Computed values

Within HSE, the (100) surface of VGeSb in P4/nmm (7.2 Å film) is found to have a calculated band gap of 0.00 eV.
RbNa₂Bi in Fm3̄m, No. 225 was studied in HSE, where its calculated band gap equals 0.39 eV.
Ti₂WNi in P4/mmm, No. 123 was studied in HSE, where its calculated band gap equals 0.00 eV.
Within GGA-PBEsol, Pd₃Al in I4/mcm, No. 140 is found to have a calculated band gap of 0.00 eV.
Within HISS, Mg₃Y₃Cu₂Ga in P6̄2m, No. 189 is found to have a calculated band gap of 0.00 eV.
Zn5In2Te4Se4 in C2 was studied in HSE, where its calculated band gap equals 1.37 eV.
Within SOGGA, PtSbSe in P213 is found to have a calculated band gap of 0.00 eV.
A (001)-oriented surface of layered perovskite potassium tetrafluoronickelate(II) (thickness t = 6.5 Å) was studied in PBEsol+DMFT (remark: not the ground state), where its calculated band gap equals 7.33 eV.
the ordered Mg₀.₅Cd₀.₅Te (010) surface in C2/m, No. 12 (thickness t = 8.4 Å) was studied in MS-B86bl, where its calculated band gap equals 0.41 eV.
Within HSE, the Ti₄Mo₃ (100) surface in C2/m, No. 12 (thickness t = 9.5 Å) is found to have a calculated band gap of 0.00 eV.
Within GGA-PBEsol, the Y₈C₄Bi (110) surface in C2/m, No. 12 (thickness t = 3.5 Å) is found to have a calculated band gap of 0.00 eV.
A (001) film of LaAlGe2 (about 7 Å thick (on the ordered crystal's own axes), with Cu for the outermost Al) was studied in HSE, where its calculated band gap equals 0.00 eV.
Within r²SCAN, the (100) surface of D022 MoNi3 in I4/mmm (5.3 Å film) is found to have a calculated band gap of 0.00 eV.
An atomically thin sheet of ordered W₀.₅Mo₀.₅S₁.₅Se₀.₅ in C2/m, No. 12 (number of layers: 3) was studied in HSEsol, where its calculated band gap equals 1.46 eV.
Within rVV10, an atomically thin sheet of Sn₂GeS₂Se₄ in C2/m, No. 12 (thickness 1 layer) is found to have a calculated band gap of 0.34 eV.
Within r2SCAN+SOC, the La₃Zn₂Al (110) surface in P4/mmm, No. 123 (thickness t = 7.8 Å) is found to have a calculated band gap of 0.00 eV.
Within HISS+SOC, Ti₃MoSi₄ in Cmc2₁, No. 36 is found to have a calculated band gap of 0.00 eV.
La₆IrRhO₁₄ in C2/m, No. 12 was studied in N12, where its calculated band gap equals 0.00 eV.
SrAg₃Ga₂ in C2/m, No. 12 was studied in HSEsol, where its calculated band gap equals 0.00 eV.
the NiAuZn₃ (010) surface in P2₁/m, No. 11 (thickness t = 5.5 Å) was studied in HSE, where its calculated band gap equals 0.00 eV.
CsFe₂Sb₂ in I4/mmm, No. 139 was studied in HISS, where its calculated band gap equals 0.00 eV.
Within r2SCAN+SOC, the (10-10) surface of Ti2TaZn6 in P6/mmm (18.9 Å film) is found to have a calculated band gap of 0.00 eV.
A (001) thin film of Fe₂PdNi₆ (around 7 Å in thickness, indices relative to the ordered structure's axes) was studied in HSE, where its calculated band gap equals 0.00 eV.
the La₅PSe₄ (110) surface in I4/mmm, No. 139 (thickness t = 9.0 Å) was studied in r2SCAN+rVV10, where its calculated band gap equals 0.00 eV.